DFT results

We ran HSE06 on r²SCAN+rVV10 geometries on wurtzite GaN with 16.7% Gd on the cation sublattice ((0001) thin film, in-plane biaxial strain -3%, one Ga40Gd8N48 quasirandom supercell, homogeneous ferroelectric switching along the path through the planar h-BN-like configuration) (remark: 4f levels left out) and found that its computed band gap (at the transition state) is 2.26 eV.

We ran HSE06 on r²SCAN+rVV10 geometries on zinc blende Ga0.75Sc0.25N with Gd on 4.17% of the cation sites (stress-free, one quasi-random Ga34Sc12Gd2N48 cell) (remark: this method missed its lab check; 4f levels left out) and found that its computed band gap (counting any defect levels) is 3.46 eV.

We ran HSE06 on r²SCAN+rVV10 geometries on 12.5 cat.% Ce-doped ZrO2 in the antipolar o-phase (Pbca) with the dopant atoms progressively filling adjoining cation layers perpendicular to the b direction of the ferroelectric cell (no applied stress or strain, modeled with a Zr28Ce4O64 cell) (remark: not checked against measurements) and found that its computed band gap (counting any defect levels) is 4.02 eV.

We ran DFT (PBEsol) on monoclinic P21/c HfO2 with 3.12% cation-site Mg doping and 1.56% of O sites vacant for charge compensation (coherent with the (111) plane of the polar phase at -1% biaxial strain, in its own most stable orientation, one SQS supercell (Hf31MgO63)) (remark: not checked against measurements; the monoclinic phase is strongly distorted) and found that its computed band gap (counting any defect levels) is 4.01 eV.

We ran hybrid DFT (HSE06) on monoclinic (P21/c) ZrO2 with Be on 3.12% of the cation sites and compensating vacancies on 1.56% of the O sites (stress-free, one quasi-random Zr31BeO63 cell) (remark: not checked against measurements) and found that its computed band gap (counting any defect levels) is 5.24 eV.

We ran hybrid DFT (HSE06) on aluminum–gadolinium co-doped tetragonal Hf0.5Zr0.5O2 (P42/nmc), on 6.25% and 6.25% of cation sites respectively, with 3.12% of O sites vacant as compensation (cell and ions relaxed to zero stress, single Hf14Zr14Al2Gd2O62 SQS cell) (remark: not checked against measurements; the tetragonal cell is distorted, and is tetragonal only on average; 4f levels left out) and found that its computed band gap (counting any defect levels) is 5.66 eV.

When Hf0.5Zr0.5O2 (polar orthorhombic Pca2₁) doped with Zn on 6.25% of the cation sublattice and charge-balanced by vacancies on 3.12% of O sites (cell and ions relaxed to zero stress, single Hf15Zr15Zn2O62 SQS cell) is calculated with r²SCAN+rVV10 (remark: not checked against measurements), the computed band gap (counting any defect levels) is 4.03 eV.

We ran hybrid DFT (HSE06) on tetragonal (P42/nmc) Hf0.5Zr0.5O2 with W on 6.25% of the cation sites and compensating vacancies on 3.12% of the cation sites (stress-free, one quasi-random Zr15Hf14W2O64 cell) (remark: not checked against measurements; the tetragonal cell is distorted, and is tetragonal only on average) and found that its computed band gap (counting any defect levels) is 4.54 eV.

We ran HSE06 on r²SCAN+rVV10 geometries on rock salt Al0.67Sc0.33N with Mg on 2.08% of the cation sites and O on 2.08% of the anion sites (stress-free, one quasi-random Al31Sc16MgN47O cell) (remark: this method missed its lab check) and found that its computed band gap (counting any defect levels) is 2.60 eV.

When ZrO2 (polar orthorhombic Pca2₁) doped with Y on 6.25% of the cation sublattice and charge-balanced by vacancies on 1.56% of O sites (biaxially strained (-3%) (001) film, single Zr30Y2O63 SQS, coherent polarization reversal by exchange of the polar and nonpolar spacer layers) is calculated with HSE06 on r²SCAN+rVV10 geometries, the computed band gap (at the transition state) is 5.04 eV.

When perovskite SrHfO3:Y,F (1 Y_Hf + 1 F_O per 8 f.u.) (space group P1, fully optimized lattice, most stable atomic arrangement found) is calculated with DFT (PBEsol) (remark: not checked against measurements), the computed band gap is 3.97 eV.

When (Al, Ta) co-doped rutile TiO2 with 4 Al and 4 Ta on Ti sites in 8 formula units (most stable of the configurations tested, unstressed P-421m structure) is calculated with DD-PBE0 on r²SCAN+rVV10 geometries (remark: not checked against measurements), the computed band gap is 4.74 eV.

We ran hybrid DFT (HSE06) on tetragonal (P42/nmc) Hf0.5Zr0.5O2 with Si on 12.5% of the cation sites (stress-free, one quasi-random Hf14Zr14Si4O64 cell) (remark: not checked against measurements; the tetragonal cell is distorted, and is tetragonal only on average) and found that its computed band gap (counting any defect levels) is 5.64 eV.

We ran HSE06 on r²SCAN+rVV10 geometries on Ruddlesden-Popper Sr3Ti2O7 with 2 Ti replaced by Zr per 2 formula units (most stable of the configurations tested, unstressed P21/m structure) (remark: not checked against measurements; its symmetry isn't settled) and found that its computed band gap is 4.22 eV.

When wurtzite AlN with 25% Gd on the cation sublattice (cell and ions relaxed to zero stress, single Al36Gd12N48 SQS cell) is calculated with HSE06 on r²SCAN+rVV10 geometries (remark: this method missed its lab check; 4f levels left out), the computed band gap (counting any defect levels) is 3.88 eV.

We ran HSE06 on r²SCAN+rVV10 geometries on brookite SnO2 (stress-free, space group Pbca) (remark: not checked against measurements; the brookite cell's phonons weren't tested) and found that its computed band gap is 3.15 eV.

When polar orthorhombic (Pca21) HfO2 with La on 3.12% of the cation sites, Gd on 3.12% of the cation sites and compensating vacancies on 1.56% of the O sites (stress-free, one quasi-random Hf30LaGdO63 cell, lowest unconstrained path found for polarization reversal in 32 formula units) is calculated with HSE06 on r²SCAN+rVV10 geometries (remark: 4f levels left out), the computed band gap (at the transition state) is 5.19 eV.

When a rutile-based superlattice of TiO2 and ZrO2 layered parallel to the (100) plane (3 + 1 cation layers per period, relaxed at zero stress, P2) is calculated with HSE06 on r²SCAN+rVV10 geometries (remark: not checked against measurements), the computed band gap is 3.69 eV.

When polar orthorhombic (Pca21) Hf0.5Zr0.5O2 with Ti on 6.25% of the cation sites ((111) film at -2% biaxial strain, one quasi-random Hf15Zr15Ti2O64 cell) is calculated with HSE06 on r²SCAN+rVV10 geometries (remark: not checked against measurements), the computed band gap (counting any defect levels) is 4.75 eV.

When a parallel bilayer of GaSe-type AlTe on InSe in AbbA CaaC stacking (bottom-up stacking notation, uppercase anions, strained into a commensurate 1×1 cell) is calculated with rev-vdW-DF2 with spin-orbit coupling (remark: not checked against measurements), the computed band gap is 0.92 eV.

When wurtzite GaN with 8.33% Sc on the cation sublattice (film orientation (0001), +3% biaxial strain, Ga44Sc4N48 simulation cell, one quasi-random structure) is calculated with HSE06 on r²SCAN+rVV10 geometries (remark: this method missed its lab check), the computed band gap (counting any defect levels) is 2.97 eV.

When W-doped polar orthorhombic (Pca2_1) Hf0.5Zr0.5O2 with W on 12.5% of the cation sites and compensating vacancies on 6.25% of the cation sites (fully relaxed, one Zr14Hf12W4O64 SQS, uniform shift-across (SA) switching path through Pbcm, O passing through the cation planes) is calculated with HSE06 on r²SCAN+rVV10 geometries (remark: the polar phase is strongly distorted; the band's highest image may be no saddle), the computed band gap (at the transition state) is 3.28 eV.

We ran DFT (LDA) on 12.5 cat% Al-doped t-ZrO2 (P42/nmc) with charge-compensating vacancies on 3.12% of the oxygen sites and dopants filling, one after another, neighboring cation layers normal to the polar-phase b axis (no applied stress or strain, modeled with a Zr28Al4O62 cell) (remark: not checked against measurements) and found that its computed band gap (counting any defect levels) is 3.89 eV.

When Sc-doped antipolar orthorhombic Pbca ZrO2 with 6.25% Sc on the cation sites and 1.56% charge-compensating O vacancies on the O sites (coherent with the (001) plane of the polar phase at +1% biaxial strain, in its own most stable orientation, one SQS supercell (Zr30Sc2O63)) is calculated with HSE06 on r²SCAN+rVV10 geometries (remark: not checked against measurements), the computed band gap (counting any defect levels) is 5.00 eV.

When monoclinic HfO2, space group P21/c, with Ti substituted on 6.25% of the cation sublattice (coherent with the (111) plane of the polar phase at +2% biaxial strain, in its own most stable orientation, one SQS supercell (Hf30Ti2O64)) is calculated with DFT (LDA) (remark: not checked against measurements), the computed band gap (counting any defect levels) is 3.21 eV.

We ran DFT (LDA) on w-GaN ((0001) layer biaxially strained by +2%) (remark: the same calculation in HSE06 missed its lab check) and found that its computed band gap is 1.90 eV.

We ran r²SCAN+rVV10 on monoclinic (P21/c) Hf0.5Zr0.5O2 with Fe on 6.25% of the cation sites and compensating vacancies on 1.56% of the O sites (stress-free, one quasi-random Hf15Zr15Fe2O63 cell) (remark: not checked against measurements) and found that its computed band gap (counting any defect levels) is 1.97 eV.

When tetragonal (P42/nmc) HfO2 with Al on 12.5% of the cation sites and compensating vacancies on 3.12% of the O sites, with the dopants filling adjacent cation planes in turn, normal to the polar phase's a axis (no applied stress or strain, modeled with a Hf28Al4O62 cell) is calculated with hybrid DFT (HSE06) (remark: not checked against measurements; the tetragonal cell is distorted, and is tetragonal only on average), the computed band gap (counting any defect levels) is 6.11 eV.

We ran HSE06 on r²SCAN+rVV10 geometries on wurtzite AlN with 16.7% In on the cation sublattice (film orientation (0001), +1% biaxial strain, Al40In8N48 simulation cell, one quasi-random structure) (remark: this method missed its lab check) and found that its computed band gap (counting any defect levels) is 4.06 eV.

When 25 cat% Zr-doped t-HfO2 (P42/nmc) with dopants filling, one after another, neighboring cation layers normal to the polar-phase a axis (no applied stress or strain, modeled with a Hf24Zr8O64 cell) is calculated with hybrid DFT (HSE06), the computed band gap (counting any defect levels) is 6.07 eV.

We ran DFT (r2SCAN) on P42/nmc tetragonal ZrO2:(La,F), La on 12.5% of cation sites, F on 6.25% of anion sites (cell and ions relaxed to zero stress, single Zr28La4O60F4 SQS cell) (remark: not checked against measurements; the tetragonal cell is distorted, and is tetragonal only on average) and found that its computed band gap (counting any defect levels) is 4.46 eV.

When charge-compensated Ga-doped tetragonal Hf0.5Zr0.5O2 (P42/nmc) with Ga on 18.8% of cation sites and vacancies on 4.69% of O sites (cell and ions relaxed to zero stress, single Hf13Zr13Ga6O61 SQS cell) is calculated with hybrid DFT (HSE06) (remark: not checked against measurements; the tetragonal cell is distorted, and is tetragonal only on average), the computed band gap (counting any defect levels) is 5.49 eV.